Computed values

Within r²SCAN+rVV10, ScCsI3 (space group P63/mmc) is found to have a volume of 39.3 Å³ per atom.